Computed values

At the r2SCAN+rVV10 level, a 5-atom Al cluster on hydroxylated monoclinic HfO2(-111), with 2.3 terminal OH and 2.3 bridging OH per nm² (lowest form found, unreacted with the surface) (remark: this method missed its lab check) shows a binding energy per atom against isolated adatoms (positive if bound) of 0.35 eV, an energy to detach one atom as an isolated adatom of 0.58 eV, an energy per atom relative to the bulk metal of 0.95 eV and a binding energy per atom against free atoms (positive if bound) of 2.79 eV.